Crystal; Space group; Case; Theory; Remark; Result
clean Cu(111); -; "reaction MoCl5 → MoCl4* + Cl* at a full inhibitor layer of butylphosphonic acid (bound by BuPO3H2 → PC4H10O3* + ½ H2; 5.4 per nm²), less one molecule per cell,, 1.48 nm² cell, gas at 10 Pa"; transition-state theory on optB88-vdW//r2SCAN+rVV10; "not checked against measurements; each molecule is taken to wait as the bound ion; from a constrained structure, not a true saddle; the inhibitors move aside, over an unknown barrier; the reference layer relaxed to a lower form; the top may be a constrained point on the way into the layer; with estimated vibrations"; log10(k_rev/s⁻¹) at 400 °C 5.2
Mo(110) at a terrace loading of 0.9 F/nm²; -; etch step *MoO2F + *F → MoO2F2(g) (the Mo is an adatom, and takes F from the terrace), 1.12 nm² cell; r2SCAN+rVV10; not checked against measurements; "activation barrier 0.75 eV; reverse barrier from the adsorbed products 0.17 eV; overall activation barrier including product desorption (maximum energy increase from any state to a subsequent one) 4.90 eV"
NO adsorbed on bare amorphous InGaZnO4; -; coverage 0.86 per nm², intact; r2SCAN+rVV10; "one small patch, and a learned potential made the glass; a bond of the surface opens"; "deformation energy of the substrate 2.09 eV; adsorbate distortion energy 1.09 eV; ΔE_int of the deformed adsorbate and slab -3.66 eV; nonlocal correlation contribution to the adsorption energy (dispersion) -0.19 eV; ΔZPE of adsorption 0.10 eV; highest normal-mode wavenumber of the adsorbate in the harmonic approximation 1203 cm-1"
wurtzite ZnO with 4.17% Li and 4.17% In on the cation sublattice; -; stress-free, one quasi-random Zn44Li2In2O48 cell; HSE06; not checked against measurements; piezoelectrically stiffened longitudinal sound velocity along the c axis 6.26 km/s
a-SiN:H ([H] = 20 at.%, cell composition Si44N62H26); -; one NH3 molecule, at one cell's bottleneck, in a ring of 7 Si and 7 N atoms, centred 1.45 Å from the nearest atom of the undisturbed glass, closest contact H to H 1.67 Å; r2SCAN on r2SCAN+rVV10 geometries; "not checked against measurements; the glass is a bond-switching model; bonds of the glass change; for the intact gas, which may also react with the glass; a lower path may be missing"; permeation barrier (highest point on the lowest-barrier path through the glass, relative to the free gas) 2.88 eV
clean (100) surface of cubic TaN after uptake of 5.2 Cl atoms/nm²; -; reaction Cl(g) → Cl(surface), 0.77 nm² cell; RPBE//r2SCAN+rVV10; "not checked against measurements; r2SCAN+rVV10's magnetism here may be an artefact; the starting surface has a lower form"; average reaction energy from zero to this coverage -3.61 eV
NH2/NH-terminated a-Si3N4 (4.3 NH2 nm⁻², 4.3 NH nm⁻²); -; "C atom (in C7H6O; bonded to H and 2 C; one of 5 alike) of reacted benzaldehyde (inserted into a surface Si-N bond), coverage 0.86 per nm²"; r2SCAN on r2SCAN+rVV10 geometries; "one small patch, and a learned potential made the glass; the surface is metastable, as it has a lower form; other products may be lower"; "C Bader charge (ground state) 0.14 e; Bader charge of C with the core hole (hole charge included) -1.23 e; change in adsorbate Bader electron population from the ground state to the core-hole state (overestimates electron transfer) 0.14; difference between the highest and lowest initial-state C 1s shifts of like atoms 0.10 eV"
reaction [Pb(H2O)6]²⁺ + C2H3N3 ⇌ [Pb(C2H3N3)(H2O)5]²⁺ + H2O in aqueous solution; -; ligand, in any protonation state: 1,2,4-triazole; r2SCAN-D4/SMD//B3LYP-D4 with 12 explicit outer waters; "the same calculation in ωB97M-V/SMD missed its lab check; the method's mean absolute error on like measurements is 1.9 log units"; log K for binding at 25 °C 1.5
aqueous cleavage of the Si-Si bond of Si(OH)3-SiH2BH3⁻ (a cluster model of boron-doped silicon) by F⁻; -; 3 further explicit waters, etchant at 1 mol/L, associative path; ωB97M-V/C-PCM//B3LYP-D4; "this method missed its lab check; continuum solvation is poor at so high a charge"; "G(reactant complex) − G(separated reactants) at 25 °C 21.5 kJ mol⁻¹; ΔG‡(TS1) vs. separated reactants (Si–F formation, 25 °C) 57.5 kJ mol⁻¹; free energy of the adduct intermediate relative to the isolated reactants at 25 °C 48.0 kJ mol⁻¹; ΔG‡ measured from the separated reactants at 25 °C (TS2: Si–Si scission and H transfer) 107.3 kJ mol⁻¹; relative free energy of the product complex (PC) at 25 °C, with the sum of the isolated reactants set to zero -86.4 kJ mol⁻¹"
monoclinic ZrO2; P21/c; N on O's site next to a vacancy of O, in its lowest form at each charge; DD-r2SCAN; not checked against measurements; "lowest eigenvalue of the elastic dipole tensor in charge state -1, with the Fermi level at the VBM (positive for lattice expansion) -0.7 eV; middle eigenvalue of the elastic dipole tensor, charge state -1, EF at the valence band maximum (positive for lattice expansion) 0.4 eV; P_max(q = -1, EF = E_VBM), largest eigenvalue of the elastic dipole tensor (positive = expansion) 6.1 eV"
MoI3(ads) on Si-terminated MoSi2(112), tetragonal phase; -; -; r2SCAN+rVV10//rev-vdW-DF2; the same calculation in rev-vdW-DF2 missed its lab check; "binding energy to the surface (negative if bound) -5.51 eV; formation energy referenced to solid Mo and gas-phase HI and H2 -5.10 eV"
stack of MoSe2, WSe2 and WSe2 (bottom to top) in AbA BcB CaC stacking; -; sites lettered from the bottom, anions in capitals, strained to a common lattice; HSE06-D3(BJ) on r2SCAN+rVV10 geometries; not checked against measurements; "electrostatic potential jump from the vacuum below to the vacuum above -61.7 mV; 2D polarization Pz (+z upward, normal to the layers) -0.546 pC/m"
a-Si2N2O surface with 1.7 NH2 nm⁻², 3.4 OH nm⁻² and 3.4 NH nm⁻²; -; Si3H8 adsorbed, 1.18 nm² cell; transition-state theory on ωB97M-V//r2SCAN+rVV10; "not checked against measurements; one patch of a glass that a learned potential made; the slab has a lower form"; "Arrhenius desorption activation energy of the intact molecule at 250 °C 0.57 eV; log10 of the molecular desorption rate constant in s⁻¹ at 150 °C 10.4; log10 of the molecular desorption rate constant in s⁻¹ at 250 °C 11.7; log10 of the molecular desorption rate constant in s⁻¹ at 350 °C 12.6"
gaseous SiHBr2; -; name: dibromosilyl radical; ωB97M-V//ωB97X-D3(BJ); -; "E(cation, optimized) − E(cation, neutral geometry) -1.07 eV; E(anion, optimized) − E(anion, neutral geometry) -0.89 eV"
fragmentation of adsorbed SiF3N(CH3)2 into N(CH3)2 and SiF3 adspecies on Si-terminated TaSi2(10-12); -; -; rev-vdW-DF2; this method missed its lab check; "energy barrier for the surface reaction from the adsorbed initial state 0.37 eV; apparent activation barrier, referenced to the gas-phase reactant -0.21 eV"
LiNbO3; R3c, #161; LiNbO3-type structure, in biaxial tension in (10-10), equal strains in the plane, free along its normal; RPBE; -; "average biaxial true stress at 0.8% equibiaxial strain 1.37 GPa; average biaxial true stress at 2% equibiaxial strain 3.09 GPa; average biaxial true stress at 3% equibiaxial strain 4.27 GPa; average biaxial true stress at 4% equibiaxial strain 5.06 GPa; average biaxial true stress at 4.6% equibiaxial strain 5.14 GPa; average biaxial true stress at 5% equibiaxial strain 5.11 GPa"